DFT results

oxygen interstitial (O_i) in amorphous InGaZnO4 (at a site where it rests at charge 0 as a peroxide ion, with O bonded to Zn at 1.95 Å, Zn at 2.06 Å, and O bonded to Ga at 1.90 Å, In at 2.32 Å) was studied in HSE06 (relaxed in HSE06) (remark: a learned potential made the glass; not checked against measurements, and a related check on crystals missed; one site in one model), where its (0/−) thermodynamic transition level below the conduction band edge equals -0.05 eV, its (−/2−) thermodynamic transition level below the conduction band edge equals 1.56 eV, its (0/2−) thermodynamic transition level above the valence band edge equals 1.76 eV, its acceptor ionization energy (0/−) equals 2.56 eV and its (−/2−) thermodynamic transition level above the valence band edge equals 0.96 eV.